Computed values

Compound, Space group, System, Functional, Remark, Result
SnSr2Ge2, "P4/mbm, no. 127", "neutral Ge antisite on the Sn site (Ge_Sn), 30-atom cell, from the pure elements", HSE06 hybrid DFT, doubtful: it includes the strain energy of another functional's geometry, formation energy 0.60 eV
AlAgSe2, "R-3m, no. 166", -, HSE06 hybrid DFT, doubtful: it includes the strain energy of another functional's geometry, formation energy -0.68 eV per atom
CuMgBa4Ge4O14, "P-4, no. 81", -, r2SCAN meta-GGA, -, volume 16.4 Å³ per atom
Cu3AsS4, "P-43m, no. 215", "neutral As antisite on the S site (As_S), 32-atom cell", vdW-DF2, -, density of states within about 0.4 eV of the Fermi level 0.397 states/eV per atom
beta-As2Te3, R-3m, "Cr substituting for Te (3-fold site), 1 in 21", r2SCAN+SOC, "doubtful: the moment doesn't fit the electron count, so bands are partly filled on this k-mesh", "net spin moment of the cell 3.381 μB; largest spin moment on one atom 3.485 μB; largest orbital moment on one atom, in size 0.001 μB"
(100)-oriented RhHfSi surface, "Pnma, no. 62", 12.9 Å film, SevenNet-l3i5 (machine-learned potential), -, surface energy 2.15 J/m²
NaLiBe2P2, P-3m1, "(11-20) surface, 7.3 Å film", HSE06 hybrid DFT, -, electron affinity 2.84 eV
(110)-oriented IrRuZrSc surface, "F-43m, no. 216", 9.1 Å film, DFT (PBEsol), -, work function 4.28 eV
MgSiO3 post-perovskite, -, -, HSE06 hybrid DFT, -, lattice constant a 2.679 Å; lattice constant b 9.085 Å; lattice constant c 6.646 Å
CdCaCs2I6, "P-3m1, no. 164", -, r2SCAN meta-GGA, -, volume 45.2 Å³ per atom
ZrNi2Si, P63/mmc, -, DFT (PBEsol), without LO-TO splitting, highest zone-center phonon frequency 363 cm⁻¹
FeRuSrO6, "P312, no. 149", "Mn replacing Fe (Mn_Fe), 1 in 6", PBEsol+DMFT, -, largest lasting moment of a d shell in the paramagnet 2.882 μB; largest instantaneous moment of a d shell 3.130 μB